Simulation summary

SrAu11Ga (space group C2/m) / DFT-r2SCAN / dNN(Au–Ga) 2.55 Å / first-neighbor distance r(Au–Au) 2.75 Å / dNN(Sr–Au) 3.36 Å
aluminum selenate (Al2(SeO4)3) (space group Pbcn) / DFT-r2SCAN / E_hull 21 meV atom⁻¹ / cohesive energy (E_coh) 4.27 eV atom⁻¹ / density 3.70 g cm⁻³ [expt.: Al2(SeO4)3 (rhombohedral, R-3): density = 3.62 g/cm³ (powder, X-ray density)]